Within r²SCAN+rVV10, MgBeTe2 [I-42d] is found to have a rms displacement at 298 K (Mg, c) of 0.130 Å, a rms displacement at 298 K (Mg, perpendicular to c) of 0.117 Å, a rms displacement at 298 K (Be, c) of 0.114 Å, a rms displacement at 298 K (Be, perpendicular to c) of 0.115 Å, a rms displacement at 298 K (Te, c) of 0.106 Å and a rms displacement at 298 K (Te, perpendicular to c) of 0.102 Å.
K₂Se₃Sn [P1̄] was studied in r²SCAN+rVV10, where its rms displacement at 298 K (Se, a) equals 0.165 Å, its rms displacement at 298 K (Se, b) equals 0.164 Å and its rms displacement at 298 K (Se, c) equals 0.164 Å.
InO₆RhSr₃ [R3̄c] was studied in r2SCAN, where its rms displacement at 298 K (O, c) equals 0.078 Å and its rms displacement at 298 K (O, perpendicular to c) equals 0.082 Å.
Within r²SCAN+rVV10, B₃H₈Na [Pmn2₁] is found to have a rms displacement at 298 K (H, a) of 0.214 Å, a rms displacement at 298 K (H, b) of 0.209 Å and a rms displacement at 298 K (H, c) of 0.230 Å.
Within r2SCAN, SrBeF4 [P21/c] is found to have a rms displacement at 298 K (Sr, a) of 0.107 Å, a rms displacement at 298 K (Sr, b) of 0.089 Å, a rms displacement at 298 K (Sr, c) of 0.093 Å, a rms displacement at 298 K (Be, a) of 0.097 Å, a rms displacement at 298 K (Be, b) of 0.099 Å and a rms displacement at 298 K (Be, c) of 0.098 Å.
In₄MnS₈Sn [R3m] was studied in r2SCAN, where its rms displacement at 298 K (S, c) equals 0.106 Å and its rms displacement at 298 K (S, perpendicular to c) equals 0.104 Å.
Ca₂InLaTe₄ [P2/m] was studied in r²SCAN+rVV10, where its rms displacement at 298 K (In, a) equals 0.131 Å, its rms displacement at 298 K (In, b) equals 0.141 Å, its rms displacement at 298 K (In, c) equals 0.128 Å, its rms displacement at 298 K (Te, a) equals 0.115 Å, its rms displacement at 298 K (Te, b) equals 0.107 Å and its rms displacement at 298 K (Te, c) equals 0.114 Å.
Ba₃MoO₉Ta₂ [P3̄m1] was studied in r²SCAN+U, where its rms displacement at 298 K (Ba, c) equals 0.076 Å, its rms displacement at 298 K (Ba, perpendicular to c) equals 0.076 Å, its rms displacement at 298 K (Ta, c) equals 0.051 Å, its rms displacement at 298 K (Ta, perpendicular to c) equals 0.052 Å, its rms displacement at 298 K (Mo, c) equals 0.051 Å and its rms displacement at 298 K (Mo, perpendicular to c) equals 0.051 Å.
Within r2SCAN, BaPdGe3 [I4mm] is found to have a rms displacement at 298 K (Ba, c) of 0.090 Å, a rms displacement at 298 K (Ba, perpendicular to c) of 0.089 Å, a rms displacement at 298 K (Pd, c) of 0.086 Å, a rms displacement at 298 K (Pd, perpendicular to c) of 0.085 Å, a rms displacement at 298 K (Ge, c) of 0.088 Å and a rms displacement at 298 K (Ge, perpendicular to c) of 0.098 Å.
CaCoO₇P₂ [P1̄] was studied in r²SCAN+U, where its rms displacement at 298 K (P, a) equals 0.075 Å, its rms displacement at 298 K (P, b) equals 0.068 Å, its rms displacement at 298 K (P, c) equals 0.070 Å, its rms displacement at 298 K (O, a) equals 0.100 Å, its rms displacement at 298 K (O, b) equals 0.089 Å and its rms displacement at 298 K (O, c) equals 0.092 Å.
Within r2SCAN, CoP₂W [P6₃/mmc] is found to have a rms displacement at 298 K (W, c) of 0.045 Å, a rms displacement at 298 K (W, perpendicular to c) of 0.053 Å, a rms displacement at 298 K (Co, c) of 0.057 Å, a rms displacement at 298 K (Co, perpendicular to c) of 0.070 Å, a rms displacement at 298 K (P, c) of 0.068 Å and a rms displacement at 298 K (P, perpendicular to c) of 0.057 Å.
Within r²SCAN+rVV10, monoclinic Cr₃Te₄ is found to have a rms displacement at 298 K (Cr, a) of 0.094 Å, a rms displacement at 298 K (Cr, b) of 0.095 Å, a rms displacement at 298 K (Cr, c) of 0.093 Å, a rms displacement at 298 K (Te, a) of 0.096 Å, a rms displacement at 298 K (Te, b) of 0.091 Å and a rms displacement at 298 K (Te, c) of 0.089 Å.
Within r2SCAN, O₃SnTl₂ [Pnma] is found to have a rms displacement at 298 K (O, a) of 0.101 Å, a rms displacement at 298 K (O, b) of 0.087 Å and a rms displacement at 298 K (O, c) of 0.103 Å.
F₆PdSr₂ [Cmce] was studied in r2SCAN, where its rms displacement at 298 K (Sr, a) equals 0.091 Å, its rms displacement at 298 K (Sr, b) equals 0.087 Å, its rms displacement at 298 K (Sr, c) equals 0.087 Å, its rms displacement at 298 K (Pd, a) equals 0.077 Å, its rms displacement at 298 K (Pd, b) equals 0.091 Å and its rms displacement at 298 K (Pd, c) equals 0.091 Å.
TaVO5 [P21/c] was studied in r2SCAN, where its rms displacement at 298 K (Ta, a) equals 0.073 Å, its rms displacement at 298 K (Ta, b) equals 0.069 Å, its rms displacement at 298 K (Ta, c) equals 0.074 Å, its rms displacement at 298 K (V, a) equals 0.069 Å, its rms displacement at 298 K (V, b) equals 0.072 Å and its rms displacement at 298 K (V, c) equals 0.074 Å.
Within r2SCAN, Bi4O3(BO3)2 [P21/c] is found to have a rms displacement at 298 K (Bi, a) of 0.089 Å, a rms displacement at 298 K (Bi, b) of 0.092 Å, a rms displacement at 298 K (Bi, c) of 0.084 Å, a rms displacement at 298 K (B, a) of 0.089 Å, a rms displacement at 298 K (B, b) of 0.100 Å and a rms displacement at 298 K (B, c) of 0.082 Å.